Simulation summary

Crystal; Case; Theory; Remark; Reaction energy with each species adsorbed separately [eV]
decomposition of Si2H6* to SiH3SiH2* + H* over silicon-terminated tetragonal MoSi2(112) with preadsorbed oxygen (7.3 atoms/nm²); supercell area of 1.24 nm²; r2SCAN+rVV10//rev-vdW-DF2; "not checked against measurements; the surface itself rearranges; the layer rearranges into a lower form than its reference; may include a further rebuilding of the surface"; -0.48